Computed values

Compound; Symmetry; Case; Theory; Remark; Result; expt.
ZrCl (zirconium(I) chloride); P3̄m1; freestanding sheet, 3 layers; r²SCAN+SOC; -; calculated band gap 0.00 eV; -
Co2Al5; P63/mmc; Cu substituting for Co (6-fold site), 1 in 8; r²SCAN-L; doubtful: it includes the strain energy of another functional's geometry; substitutional energy 1.46 eV; -
Ir₁₅SbSi₂₀; Cm; -; SCAN+rVV10; -; average DOS within approximately ±0.4 eV of the Fermi level 0.191 states/eV per atom; -
AgCu₆; R3̄; -; rMS-RPBEl; -; average DOS within approximately ±0.4 eV of the Fermi level 0.299 states/eV per atom; -
TiMo3; Cmmm; -; vdW-DF3-opt2; doubtful: the average over energy may be far from the value at the Fermi level itself, and can even change the other way; average DOS within approximately ±0.4 eV of the Fermi level 0.873 states/eV per atom; -
CaSn2S5; Pmmn; -; optB86b-vdW; -; "calculated max. energy gap near E_F 1.193 eV; calculated electronic gap between occupied and empty levels 1.193 eV"; -
Co₅Si; P4/mmm; (101) surface, 7.4 Å film; LDA; -; calculated band gap 0.00 eV; -
HgZnS2; Pna21; -; Stillinger-Weber (force field); without LO-TO splitting; top zone-centre optical mode 443 cm^-1; -
Y₂RuAgC; P4/mmm; Zr_Y center, 1 in 12; HSE03; -; average DOS within approximately ±0.4 eV of the Fermi level 0.381 states/eV per atom; -
Zr₂RhPt₃Si₄; P4̄m2; W_Zr center, 1 in 8; r²SCAN+SOC; doubtful: it includes the strain energy of another functional's geometry; substitutional energy 4.29 eV; -
InSb2Te3Se; Pm; -; MS1; -; average DOS within approximately ±0.4 eV of the Fermi level 0.371 states/eV per atom; -
CdSbO₂Cl; P2₁/m; (010) surface, 8.0 Å film; r²SCAN; -; EA 3.38 eV; -
Sc5PdGa4; P4/mmm; (110) surface, 4.7 Å film; HSE; -; E_vac − E_F 3.81 eV; -
ordered CdSe₀.₇₅Te₀.₂₅; R3m; (112̄0) surface, 10.9 Å film; HISS; -; calculated band gap 2.23 eV; -
MnNiCu₂; I4̄m2; (100) surface, 5.4 Å film; r²SCAN+rVV10; -; E_vac − E_F 4.51 eV; -
NbCrMo₄; P2/m; -; r²SCAN; -; average volume per atom 15.3 Å³ per atom; -
MnCoGa₂; P4/mmm; neutral V_Mn center, 32-atom cell; GGA-PBEsol; -; "average DOS within approximately ±0.4 eV of the Fermi level 0.589 states/eV per atom; spin polarization near E_F -16.50 %; total magnetic moment per cell 15.43 Bohr magnetons; largest local magnetic moment (spin contribution) 2.504 Bohr magnetons"; -
Rh₃Ni; Pm3̄m; -; GGA-PBEsol; -; enthalpy of formation 0.06 eV/atom; -
scheelite-type gadolinium orthovanadate; -; (001) surface, 8.5 Å film; r²SCAN; -; magnetic moment per atom 1.17 μ_B/atom; -
RbCdInIBr₅; P1; -; MACE-MPA-0+D3(BJ) (machine-learned potential); -; average volume per atom 36.9 Å³ per atom; -
BiTeS; C2/m; (001) surface, 5.6 Å film; GGA-PBEsol; -; EA 3.54 eV; -
AgGaS₂ (silver gallium disulfide); Pmn2₁; (100) surface, 3.9 Å film; HSE; -; "average distance from each atom to its closest neighbor 2.250 Å; slab thickness d between the centres of the outermost atoms 2.795 Å; shortest interatomic distance d_min 2.165 Å"; -
cotunnite HfO2; Pnma; Au substituting for Hf, 1 in 8; r²SCAN; -; "calculated max. energy gap near E_F 2.357 eV; calculated electronic gap between occupied and empty levels 0.623 eV"; undoped HfO2 (monoclinic, P21/c): band gap 5.7 eV
Mg₂CdHg₄Te₇; Cm; neutral V_Te center (site 7 of 7), 42-atom cell; B3LYP; -; "calculated max. energy gap near E_F 0.797 eV; calculated electronic gap between occupied and empty levels 0.797 eV"; -
Zr2ZnN; R-3m; Hf substituting for Zr, 1 in 14; r²SCAN; -; substitutional energy 0.03 eV; -
K3NaP2O6F2; P-3m1; neutral F interstitial, 42-atom cell; r²SCAN; -; largest local magnetic moment (spin contribution) 0.102 Bohr magnetons; -
Zr6NiCl15; Im-3m; Te substituting for Cl (site 1 of 2), 1 in 30; r²SCAN; -; substitutional energy 1.98 eV; -
Cs₂ZnF₅; P4/mmm; neutral V_F center (6-fold site), 32-atom cell; LDA; -; average DOS within approximately ±0.4 eV of the Fermi level 0.488 states/eV per atom; -
Sc₆Ru₅; Immm; -; HSE; -; enthalpy of formation -0.63 eV/atom; -
L12 titanium trialuminide; Pm3̄m; Ni_Al center, 1 in 24; r²SCAN; -; average DOS within approximately ±0.4 eV of the Fermi level 0.459 states/eV per atom; -
Hf₂Zr₂C₂SO; P2/m; -; r²SCAN; -; "average bond length from Zr to its 3 closest atoms 2.284 Å; average bond length from Hf to its 3 closest atoms 2.267 Å"; -
BaIr₄Ge₆; I4̄2m; neutral V_Ir center, 33-atom cell, from the pure elements; r²SCAN; -; defect formation enthalpy ΔH_f 2.21 eV; -